Calculated properties

[r2SCAN+rVV10] dimer-reconstructed Si(100)-(2×1) surface, each dimer atom capped by one H, after uptake of 5.1 HCl nm⁻², removal of one surface atom as SiCl2(g), 1.18 nm² cell (remark: not checked against measurements; a rebuilt layer, which a real surface needn't reach; an upper bound): energy required for removal at the least strongly held site found, any ligands being taken from the surface = 1.97 eV
[HSE06//r2SCAN+rVV10] (100)-(2×1) Si0.5Ge0.5 with a single H on each dimer atom, after trading 3.3 H per nm² for Cl, removal of one surface atom as SiCl(g), 1.23 nm² cell (remark: not checked against measurements; an upper bound; one random arrangement of the alloy): energy required for removal at the least strongly held site found, any ligands being taken from the surface = 5.53 eV